AgAlSiSe4 (I-4)
functional: r2SCAN+rVV10 and r2SCAN
remark: signs depend on the cell's orientation
piezoelectric strain coefficient (d14): -6.6 pC/N
piezoelectric strain coefficient (d15): -4.8 pC/N
piezoelectric strain coefficient (d31): 0.8 pC/N
piezoelectric strain coefficient (d36): -8.3 pC/N

LiGaSiO4 (R3)
functional: r2SCAN meta-GGA
remark: signs depend on the cell's orientation
piezoelectric strain coefficient (d11): 0.1 pC/N
piezoelectric strain coefficient (d14): -0.1 pC/N
piezoelectric strain coefficient (d15): -0.7 pC/N
piezoelectric strain coefficient (d22): 0.4 pC/N
piezoelectric strain coefficient (d31): -0.2 pC/N
piezoelectric strain coefficient (d33): 0.6 pC/N

KLaSiSe4 (P21)
functional: r2SCAN+rVV10 and r2SCAN
remark: signs depend on the cell's orientation
piezoelectric strain coefficient (d34): -3.3 pC/N
piezoelectric strain coefficient (d36): 3.1 pC/N

FK5O16Pr4Si4 (No. 82)
functional: r2SCAN meta-GGA
remark: signs depend on the cell's orientation
piezoelectric strain coefficient (d14): 0.3 pC/N
piezoelectric strain coefficient (d15): 0.9 pC/N
piezoelectric strain coefficient (d31): -2.2 pC/N
piezoelectric strain coefficient (d36): -3.2 pC/N

O12Sc4Zr3 (No. 1)
functional: r2SCAN meta-GGA
remark: signs depend on the cell's orientation
piezoelectric strain coefficient (d11): 0.1 pC/N
piezoelectric strain coefficient (d12): -0.4 pC/N
piezoelectric strain coefficient (d13): 0.3 pC/N
piezoelectric strain coefficient (d14): -0.3 pC/N
piezoelectric strain coefficient (d15): -0.6 pC/N
piezoelectric strain coefficient (d16): 0.2 pC/N

NaCaSiO3(OH) (P21)
functional: r2SCAN meta-GGA
remark: signs depend on the cell's orientation
piezoelectric strain coefficient (d34): 0.7 pC/N
piezoelectric strain coefficient (d36): 1.6 pC/N

HfLa2O6Sr (No. 146)
functional: r2SCAN meta-GGA
remark: signs depend on the cell's orientation
piezoelectric strain coefficient (d11): -1.9 pC/N
piezoelectric strain coefficient (d14): -0.1 pC/N
piezoelectric strain coefficient (d15): -7.2 pC/N
piezoelectric strain coefficient (d22): -1.1 pC/N
piezoelectric strain coefficient (d31): 0.6 pC/N
piezoelectric strain coefficient (d33): -11.7 pC/N

BaN8OSi6 (No. 44)
functional: r2SCAN meta-GGA
remark: signs depend on the cell's orientation
piezoelectric strain coefficient (d15): 4.0 pC/N
piezoelectric strain coefficient (d24): -4.2 pC/N
piezoelectric strain coefficient (d31): 3.9 pC/N
piezoelectric strain coefficient (d32): -2.9 pC/N
piezoelectric strain coefficient (d33): 1.7 pC/N

Be2MgS3 (No. 9)
functional: r2SCAN meta-GGA
remark: signs depend on the cell's orientation
piezoelectric strain coefficient (d31): 0.2 pC/N
piezoelectric strain coefficient (d32): 0.2 pC/N
piezoelectric strain coefficient (d33): -0.9 pC/N
piezoelectric strain coefficient (d35): -1.8 pC/N

Co2F7K3 (No. 5)
functional: r2SCAN+U and HSE06
remark: signs depend on the cell's orientation
piezoelectric strain coefficient (d34): 0.6 pC/N
piezoelectric strain coefficient (d36): -0.4 pC/N

LaTiNbO6 (C2)
functional: r2SCAN meta-GGA
remark: signs depend on the cell's orientation
piezoelectric strain coefficient (d14): 0.6 pC/N
piezoelectric strain coefficient (d16): 0.6 pC/N
piezoelectric strain coefficient (d21): 0.3 pC/N
piezoelectric strain coefficient (d22): 0.2 pC/N
piezoelectric strain coefficient (d23): -0.2 pC/N
piezoelectric strain coefficient (d25): 0.7 pC/N

wurtz-kesterite Ag2FeS4Si
functional: r2SCAN and HSE06
remark: signs depend on the cell's orientation
piezoelectric strain coefficient (d31): 1.3 pC/N
piezoelectric strain coefficient (d32): -1.3 pC/N
piezoelectric strain coefficient (d33): -0.5 pC/N
piezoelectric strain coefficient (d35): 9.1 pC/N

BCl2CsO3Zn2 (No. 155)
functional: r2SCAN meta-GGA
remark: signs depend on the cell's orientation
piezoelectric strain coefficient (d11): 2.6 pC/N
piezoelectric strain coefficient (d14): -4.3 pC/N

Ag2CdZn3Ga2S8 (P1)
functional: r2SCAN meta-GGA
remark: signs depend on the cell's orientation
piezoelectric strain coefficient (d11): 3.8 pC/N
piezoelectric strain coefficient (d12): -2.4 pC/N
piezoelectric strain coefficient (d13): -2.1 pC/N
piezoelectric strain coefficient (d14): 0.0 pC/N
piezoelectric strain coefficient (d15): -0.6 pC/N
piezoelectric strain coefficient (d16): -0.3 pC/N

O7PTi2V (No. 1)
functional: r2SCAN+U and HSE06
remark: signs depend on the cell's orientation
piezoelectric strain coefficient (d11): 1.1 pC/N
piezoelectric strain coefficient (d12): -2.5 pC/N
piezoelectric strain coefficient (d13): 1.0 pC/N
piezoelectric strain coefficient (d14): -0.6 pC/N
piezoelectric strain coefficient (d15): 6.2 pC/N
piezoelectric strain coefficient (d16): 5.9 pC/N

BrKO3 (No. 160)
functional: r2SCAN meta-GGA
remark: signs depend on the cell's orientation
piezoelectric strain coefficient (d15): -24.2 pC/N
piezoelectric strain coefficient (d22): -1.4 pC/N
piezoelectric strain coefficient (d31): 6.2 pC/N
piezoelectric strain coefficient (d33): -44.7 pC/N

Sr3LaMn2W2O12 (P1)
functional: r2SCAN+U and HSE06
remark: signs depend on the cell's orientation
piezoelectric strain coefficient (d21): -0.5 pC/N
piezoelectric strain coefficient (d22): -0.6 pC/N
piezoelectric strain coefficient (d23): -0.3 pC/N
piezoelectric strain coefficient (d24): 1.9 pC/N
piezoelectric strain coefficient (d25): 0.3 pC/N
piezoelectric strain coefficient (d26): 1.0 pC/N

Sr2GeS4 (Ama2)
functional: r2SCAN+rVV10 and r2SCAN
remark: signs depend on the cell's orientation
piezoelectric strain coefficient (d15): -30.6 pC/N
piezoelectric strain coefficient (d24): 8.3 pC/N
piezoelectric strain coefficient (d31): -11.9 pC/N
piezoelectric strain coefficient (d32): 1.7 pC/N
piezoelectric strain coefficient (d33): 9.0 pC/N

Lu3Y13O24 (P1)
functional: r2SCAN meta-GGA
remark: signs depend on the cell's orientation
piezoelectric strain coefficient (d11): 0.0 pC/N
piezoelectric strain coefficient (d12): 0.0 pC/N
piezoelectric strain coefficient (d13): 0.0 pC/N
piezoelectric strain coefficient (d14): 0.1 pC/N
piezoelectric strain coefficient (d15): 0.0 pC/N
piezoelectric strain coefficient (d16): 0.0 pC/N

NiTiTaO6 (P42nm)
functional: r2SCAN+U and HSE06
remark: signs depend on the cell's orientation
piezoelectric strain coefficient (d15): 1.4 pC/N
piezoelectric strain coefficient (d31): -0.3 pC/N
piezoelectric strain coefficient (d33): 0.5 pC/N

MgO5SiTi (No. 9)
functional: r2SCAN meta-GGA
remark: signs depend on the cell's orientation
piezoelectric strain coefficient (d31): -1.0 pC/N
piezoelectric strain coefficient (d32): 17.9 pC/N
piezoelectric strain coefficient (d33): -66.3 pC/N
piezoelectric strain coefficient (d35): 44.0 pC/N

AgCr4InSe8 (No. 216)
functional: r2SCAN and HSE06
remark: signs depend on the cell's orientation
piezoelectric strain coefficient (d14): -0.5 pC/N

SmPO4 (P6422)
functional: r2SCAN meta-GGA
remark: signs depend on the cell's orientation
piezoelectric strain coefficient (d14): 0.9 pC/N

O7ScSi2Y (No. 5)
functional: r2SCAN meta-GGA
remark: signs depend on the cell's orientation
piezoelectric strain coefficient (d14): -3.6 pC/N
piezoelectric strain coefficient (d16): -1.9 pC/N
piezoelectric strain coefficient (d21): -0.9 pC/N
piezoelectric strain coefficient (d22): 1.7 pC/N
piezoelectric strain coefficient (d23): 1.4 pC/N
piezoelectric strain coefficient (d25): -2.7 pC/N

AlBaF6In (No. 156)
functional: r2SCAN meta-GGA
remark: signs depend on the cell's orientation
piezoelectric strain coefficient (d15): -0.2 pC/N
piezoelectric strain coefficient (d22): -25.8 pC/N
piezoelectric strain coefficient (d31): -0.4 pC/N
piezoelectric strain coefficient (d33): 26.6 pC/N

ordered Mg0.5Zn0.5S (No. 115)
functional: r2SCAN meta-GGA
remark: signs depend on the cell's orientation
piezoelectric strain coefficient (d15): -6.9 pC/N
piezoelectric strain coefficient (d31): -2.4 pC/N

Bi5La3O12 (No. 217)
functional: r2SCAN meta-GGA
remark: signs depend on the cell's orientation
piezoelectric strain coefficient (d14): 1.1 pC/N

GeNO2 (No. 6)
functional: r2SCAN+rVV10 and r2SCAN
remark: signs depend on the cell's orientation
piezoelectric strain coefficient (d31): 0.4 pC/N
piezoelectric strain coefficient (d32): 0.0 pC/N
piezoelectric strain coefficient (d33): 0.2 pC/N
piezoelectric strain coefficient (d35): 4.2 pC/N

K4BaSi3O9 (Ama2)
functional: r2SCAN meta-GGA
remark: signs depend on the cell's orientation
piezoelectric strain coefficient (d15): 3.2 pC/N
piezoelectric strain coefficient (d24): 5.6 pC/N
piezoelectric strain coefficient (d31): -0.1 pC/N
piezoelectric strain coefficient (d32): 3.3 pC/N
piezoelectric strain coefficient (d33): -3.8 pC/N

In2MnS2Se2 (No. 5)
functional: r2SCAN+rVV10 and PBEsol+U
remark: signs depend on the cell's orientation
piezoelectric strain coefficient (d14): 2.1 pC/N
piezoelectric strain coefficient (d16): -8.5 pC/N
piezoelectric strain coefficient (d21): -5.3 pC/N
piezoelectric strain coefficient (d22): 0.0 pC/N
piezoelectric strain coefficient (d23): 5.3 pC/N
piezoelectric strain coefficient (d25): 2.4 pC/N

O7Si2TiY (No. 5)
functional: r2SCAN+U and HSE06
remark: signs depend on the cell's orientation
piezoelectric strain coefficient (d14): 4.6 pC/N
piezoelectric strain coefficient (d16): 1.5 pC/N
piezoelectric strain coefficient (d21): 0.1 pC/N
piezoelectric strain coefficient (d22): -2.1 pC/N
piezoelectric strain coefficient (d23): -0.8 pC/N
piezoelectric strain coefficient (d25): 4.2 pC/N

K2S5 (No. 19)
functional: r2SCAN+rVV10 and r2SCAN
remark: signs depend on the cell's orientation
piezoelectric strain coefficient (d14): 7.4 pC/N
piezoelectric strain coefficient (d25): -8.2 pC/N
piezoelectric strain coefficient (d36): -1.3 pC/N